K₂ReBr₂Cl₄ in I4/mmm by PBE with spin-orbit coupling, self-consistent => self-consistent anisotropy constant K in PBE -1.90 MJ/m³, self-consistent anisotropy energy per magnetic atom in PBE -2.906 meV
Ba₂PtO₂ in I4/mmm by hybrid DFT (HSE06) => volume 20.2 Å³ per atom
half-Heusler YNiBi in F-43m by hybrid DFT (HSE06) => theoretical least direct gap 1.19 eV
beta-YSF by hybrid DFT (HSE06) => theoretical least direct gap 4.39 eV, density 3.92 g/cm³, energy above competing phases 24 meV/atom [experiment: density = 3.93 g/cm³ (hexagonal β, 293 K, directly measured, not X-ray, direct density measurement)]
CsCuCl₂ in I4/mcm by DFT (r2SCAN) => formation energy -1.45 eV per atom
Ba₃GeO₅ in I4/mcm, ISPIN = 1 by DFT (r2SCAN) => density 6.02 g/cm³, cohesive energy 5.42 eV/atom [experiment: Ba3GeO5 (tetragonal): density = 5.79 g/cm³]
Ni6O7 in C2/m by r2SCAN+U => largest atomic moment 1.65 μB, magnetisation 0.00 T, size of the spin polarisation at Fermi level 0.0 %, lead of parallel spins over the best other order -51.1 meV per magnetic atom
Zr₅Nb₇N₃ in P4/mmm by DFT (r2SCAN) => formation energy -0.76 eV per atom
Ba₂Ca₃Y₄O₁₁ in C2/m by DFT (PBE) => theoretical band gap 3.29 eV
Co₂InSe₃ in I-4m2 by DFT (r2SCAN) => theoretical band gap 0.00 eV
Si3H2(NH2)NCl6 in P1 by r2SCAN+D4 => volume 20.0 Å³ per atom
orthorhombic perovskite KCaF₃ by DFT (r2SCAN) => bulk modulus 53 GPa
Mn₃CrO₆ in P1 by r2SCAN+U => volume 10.2 Å³ per atom
LaB12 in Fm-3m by DFT (PBE) => density 4.02 g/cm³, energy above competing phases 121 meV/atom, cohesive energy 6.28 eV/atom, states at Fermi level 0.09 per eV per atom
Mn2I3Cl in C2 by a study of an altermagnet's splitting in HSE06 (with r2SCAN+U+rVV10's k-mesh correction) => mean altermagnetic splitting in HSE06 0.073 eV
Pu₃Ru₂Pb in P4/mmm by DFT (PBE) => largest atomic moment 5.52 μB, magnetisation 0.76 T, size of the spin polarisation at Fermi level 64 %, lead of parallel spins over the best other order -1 meV per magnetic atom
NaMnTiF₆ in P4₂nm by DFT (r2SCAN) => net magnetic moment 0.00 μB per atom
Pd₂HfGa in Fm-3m by DFT (PBE) => formation energy -0.72 eV per atom
Fe₂RuSi in F-43m by DFT (r2SCAN) => formation energy -0.32 eV per atom
AlPO3 in R-3 by r2SCAN+rVV10 => formation energy -2.48 eV per atom
RbMgCuC4 in I-4m2 by DD-r2SCANH with spin-orbit coupling => excess of the least direct gap over the band gap by DD-r2SCANH 0.06 eV
HfFeCo₄Sn₂ in R-3m by DFT (r2SCAN) => largest atomic moment 3.19 μB, magnetisation 0.82 T, size of the spin polarisation at Fermi level 100 %, lead of parallel spins over the best other order 46 meV per magnetic atom
BaZn₂ in Imma by DFT (r2SCAN) => formation energy -0.20 eV per atom
AcBr3 in P63/m by DFT (r2SCAN) => bulk modulus 27 GPa